DFT results

At the HSE06 hybrid DFT level, AgMgInTe3 (space group C2221) shows a calculated least direct gap of 1.64 eV and a calculated band gap with spin-orbit coupling of 1.38 eV.

According to r2SCAN meta-GGA, GaNi6O8 (space group Fm-3m) has a shear modulus of 44 GPa and a Young's modulus of 123 GPa.

At the r2SCAN meta-GGA level, Y2Ca3Ge5 (space group Cmcm) shows a net moment of 0.00 μB per atom.

At the r2SCAN meta-GGA level, LuMoP3O12 (space group P2_1/c) shows a density of 3.86 g/cm³, an energy above competing phases of 23 meV/atom and a cohesive energy of 5.74 eV/atom.

At the DFT (PBEsol) level, ThYLa2N4 (space group R-3m) shows a volume of 16.8 Å³ per atom.

At the HSEsol level, Zr11Lu12PO41N (space group Cm) shows a volume of 15.2 Å³ per atom.

According to r2SCAN meta-GGA, Nb2Ti2C3 (space group C2/m) has an energy of formation of -0.81 eV per atom.

At the r2SCAN meta-GGA level, Al2In2PtPd7(013) (space group Pm) shows a surface energy of 1.37 J/m².